When TiRu2Sn (Fm-3m) (on the lattice of ZrRu2Sn) is calculated with r2SCAN meta-GGA (remark: without LO-TO splitting), the ω_max(Γ) is 195 cm-1.